1. clean TiN(100) surface, tricarbonyl(1,3-cyclohexadiene)ruthenium adsorbed on a full inhibitor layer of aniline (bound by aniline → C6H6N* + ½ H2; 4.5 per nm²), less one molecule per cell,, 1.78 nm² supercell: transition-state theory on optB88-vdW//r2SCAN+rVV10 (remark: not checked against measurements; with estimated vibrations) log10 of the molecular desorption rate constant in s⁻¹ at 150 °C 10.3, log10 of the molecular desorption rate constant in s⁻¹ at 250 °C 11.8, log10 of the molecular desorption rate constant in s⁻¹ at 350 °C 12.8
2. bare W(110), reaction Hf(NMe2)4 → C8H23HfN4* + H* (by C-H scission; Hf(NMe2)4 = tetrakis(dimethylamido)hafnium) at a full inhibitor layer of diethyl disulfide (bound by Et2S2 → 2 C2H5S*; 2.7 per nm²), less one molecule per cell,, 1.48 nm² cell: optB88-vdW//r2SCAN+rVV10 (remark: not checked against measurements) reaction energy from the separated reactants to the adsorbed products -1.37 eV
3. amorphous HfO2 surface with an OH density of 6.7 nm⁻², reaction [C2H4S2]H* + HfCl4 → [C2H4S2]HfCl3* + HCl at a full inhibitor layer of 1,2-ethanedithiol (bound by ethanedithiol + OH* → C2H5S2* + H2O; 3.3 per nm²), less one molecule per cell,, 10 Pa gas pressure, 1.19 nm² cell: transition-state theory on r2SCAN+rVV10 (remark: not checked against measurements; one patch of a glass that a learned potential made; with estimated vibrations) log10 of the net rate per site in s⁻¹ at 150 °C, for this reaction in the absence of competing ones -1.0, log10 of the net rate per site in s⁻¹ at 250 °C, for this reaction in the absence of competing ones 0.8, log10 of the net rate per site in s⁻¹ at 350 °C, for this reaction in the absence of competing ones 0.7
4. clean (110) surface of copper, reaction Ru(tmm)(CO)3 → Ru(tmm)(CO)2* + CO* (Ru(tmm)(CO)3 = tricarbonyl(trimethylenemethane)ruthenium), 1.08 nm² supercell: RPBE//r2SCAN+rVV10 (remark: not checked against measurements) ΔE_r for forming the adsorbed products from the non-interacting reactants, with the surface annealed 0.62 eV
5. clean (0001) surface of ruthenium, reaction HfCl4 → HfCl3* + Cl* at a full inhibitor layer of imidazole (bound by imidazole → C3H3N2* + ½ H2; 4.4 per nm²), 1.57 nm² supercell: optB88-vdW//r2SCAN+rVV10 (remark: not checked against measurements; the inhibitors move aside, over an unknown barrier) reaction energy from the separated reactants to the adsorbed products -1.46 eV
6. dried a-SiO2 substrate with strained Si exposed at the surface and free OH at 1.4 groups/nm², HfCl4 adsorbed on a full inhibitor layer of (dimethylamino)trimethylsilane (bound by SiMe3(NMe2) → SiC3H9* + C2H6N*; 0.7 per nm²), 1.45 nm² supercell: rev-vdW-DF2//r2SCAN+rVV10 (remark: not checked against measurements; one patch of a glass that a learned potential made; the slab has a lower form) E_ads of the molecule (negative = bound) -0.78 eV